{"formula": "Ti6N", "sg": "C2/m", "case": "W substituting for Ti, 1 in 24", "xc": "TM", "remark": "doubtful: it includes the strain energy of another functional's geometry", "substitution energy [eV]": 0.74}
{"formula": "HgZn2S2Te", "sg": "P3m1", "case": "P substituting for Te (next to 4 Zn), 1 in 8", "xc": "DFT (LDA)", "remark": "doubtful: it includes the strain energy of another functional's geometry", "substitution energy [eV]": 0.31}
{"formula": "Y4FeGe8 (yttrium iron germanide)", "sg": "Pmm2", "case": "Ga substitutional on Ge (site 1 of 8), 1 in 16", "xc": "r2SCAN+rVV10", "remark": "doubtful: it includes the strain energy of another functional's geometry", "substitution energy [eV]": 0.13}
{"formula": "Ga2AlSb3 (gallium aluminum antimonide)", "sg": "P31m", "case": "Sn substitutional on Sb (next to 4 Ga), 1 in 18", "xc": "DFT (r2SCAN)", "remark": "doubtful", "substitution energy [eV]": 0.75}
{"formula": "La2MgGeO6", "sg": "R-3", "case": "Cd substitutional on Mg, 1 in 4", "xc": "mBEEF", "remark": "doubtful: it includes the strain energy of another functional's geometry", "substitution energy [eV]": 4.67}
{"formula": "C40 CrSi2", "sg": "P6_222", "case": "Cd substitutional on Si, 1 in 18", "xc": "r2SCAN+rVV10", "substitution energy [eV]": 3.08}
{"formula": "Ni3PdTiZrHfAs4", "sg": "P1", "case": "Si substitutional on As (5-fold site), 1 in 12", "xc": "MACE-MPA-0 (machine-learned potential)", "substitution energy [eV]": 0.33}
{"formula": "Pd6Ba2BAs", "sg": "R-3m", "case": "P substitutional on B, 1 in 4", "xc": "SevenNet-0 (machine-learned potential)", "substitution energy [eV]": -1.39}
{"formula": "Zr2Ta2WC5 (zirconium tantalum tungsten carbide)", "sg": "C2/m", "case": "Ti substitutional on Zr, 1 in 6", "xc": "r2SCAN+D3(BJ)", "substitution energy [eV]": 0.21}
{"formula": "ordered HfS1.2Te0.8", "sg": "P3m1", "case": "P substitutional on S (site 2 of 6), 1 in 18", "xc": "r2SCAN+D3(BJ)", "substitution energy [eV]": 2.71}
{"formula": "L12 Pt3Co", "case": "Pd substitutional on Pt, 1 in 24", "xc": "DFT (r2SCAN)", "substitution energy [eV]": 0.15}
{"formula": "intermetallic V2Rh9Al", "sg": "P4/mmm", "case": "Zn substitutional on Al, 1 in 4", "xc": "PET-OMAD-S (machine-learned potential)", "substitution energy [eV]": 1.40}